Calculations on an interstitial Ag atom in Ge-I with DFT (r2SCAN) yield a Bader charge of the Ag atom (defect charge +1) of 0.12 e.
With DFT (r2SCAN), we obtain for Ag at the Ti position in anatase TiO<sub>2</sub> in I4<sub>1</sub>/amd, tetragonal a Bader charge of the Ag atom (defect charge +1) of 1.63 e, a Bader charge of the Ag atom (defect charge 0) of 1.52 e, a Bader charge of the Ag atom (defect charge -1) of 1.36 e, a Bader charge of the Ag atom (defect charge -2) of 1.12 e and a Bader charge of the Ag atom (defect charge -3) of 0.82 e.
Calculations on an interstitial Ag atom in ferroelectric orthorhombic HfO<sub>2</sub> with DFT (r2SCAN) yield a Bader charge of the Ag atom (defect charge +3) of 1.05 e, a Bader charge of the Ag atom (defect charge +2) of 0.82 e, a Bader charge of the Ag atom (defect charge +1) of 0.53 e and a Bader charge of the Ag atom (defect charge -1) of -0.25 e.
With r²SCAN+rVV10, we obtain for Ag at the Cd position in wurtzite CdS a Bader charge of the Ag atom (defect charge -1) of 0.41 e.
With DFT (r2SCAN), we obtain for interstitial Ag in zinc-blende AlAs in F-43m a Bader charge of the Ag atom (defect charge +1) of -0.10 e and a Bader charge of the Ag atom (defect charge 0) of -0.41 e.
Calculations on Ag at the Ta position in B-Ta<sub>2</sub>O<sub>5</sub> with DFT (r2SCAN) (remark: this charge state isn't settled) yield a Bader charge of the Ag atom (defect charge +4) of 1.45 e, a Bader charge of the Ag atom (defect charge 0) of 1.65 e and a Bader charge of the Ag atom (defect charge -2) of 1.39 e.
With DFT (r2SCAN), we obtain for an interstitial Ag atom in 4H-SiC in P6<sub>3</sub>mc, hexagonal a Bader charge of the Ag atom (defect charge +2) of 0.21 e and a Bader charge of the Ag atom (defect charge +1) of 0.12 e.
With DFT (r2SCAN), we obtain for interstitial Ag in GeSi3 in P-4m2 (an ordered alloy) (remark: may be far off, from a poor partition) a Bader charge of the Ag atom (defect charge +1) of 0.04 e.
Calculations on Ag at the Sn position in inverse spinel Zn<sub>2</sub>SnO<sub>4</sub> in P4<sub>1</sub>22, tetragonal with DFT (r2SCAN) yield a Bader charge of the Ag atom (defect charge +1) of 1.49 e, a Bader charge of the Ag atom (defect charge 0) of 1.35 e, a Bader charge of the Ag atom (defect charge -1) of 1.18 e and a Bader charge of the Ag atom (defect charge -2) of 0.95 e.
With DFT (r2SCAN), we obtain for Ag at the Ge position in zinc blende Ge<sub>0.5</sub>Si<sub>0.5</sub> a Bader charge of the Ag atom (defect charge 0) of -0.52 e, a Bader charge of the Ag atom (defect charge -1) of -0.62 e and a Bader charge of the Ag atom (defect charge -2) of -0.65 e.
Calculations on an interstitial Ag atom in α-Al<sub>2</sub>O<sub>3</sub> in R-3c, rhombohedral with DFT (r2SCAN) yield a Bader charge of the Ag atom (defect charge -1) of -0.79 e.
With r²SCAN+rVV10, we obtain for Ag at the Cd position in cadmoselite (CdSe) a Bader charge of the Ag atom (defect charge -1) of 0.31 e.